Computed values

| Compound | Space group | Method | Electron–phonon coupling constant times mean square phonon energy in r2SCAN [meV²] | α²F-weighted log-average phonon energy from r2SCAN [meV] |
|---|---|---|---|---|
| HfZrN2 | P63/mmc | r2SCAN meta-GGA | 216 | 33.2 |
| rhombohedral Sc8ZrN6 | R-3 | r2SCAN meta-GGA | 501 | 38.5 |
| tetragonal HoRuAsO | P4/nmm | r2SCAN meta-GGA | 88 | 14.7 |
| triclinic RhBi2 | P-1 | r2SCAN meta-GGA | 22 | 8.7 |
| monoclinic Zr5O2 | C2/c | r2SCAN meta-GGA | 177 | 19.8 |
| ScZr2N3 | P63mc | r2SCAN meta-GGA | 519 | 39.1 |
| monoclinic Y2Ta3Ge4 | P21/c | r2SCAN meta-GGA | 116 | 16.5 |